{"compound": "HgIPSr", "space_group": "Pmm2, #25", "method": "r2SCAN+D3(BJ)-ATM", "formation energy per atom [eV/atom]": -0.93}
{"compound": "PtSiZr", "space_group": "F-43m, #216", "method": "PET-MAD-S 1.6+D3(BJ) (machine-learned potential)", "formation energy per atom [eV/atom]": -1.12}
{"compound": "SnTe4V", "space_group": "P3m1, #156", "method": "r2SCAN+rVV10", "near-Fermi-level density of states (DOS, window half-width ≈ 0.2 eV) [states/eV per atom]": 0.636, "spin polarisation in the vicinity of the Fermi level [%]": 54.47, "maximum atom-resolved spin moment [μB]": 1.937}
{"compound": "chalcopyrite CdSnP2", "space_group": "I-42d", "system": "on the lattice of CdSnAs2", "method": "DFT (PBEsol)", "bulk modulus B_0 [GPa]": 37}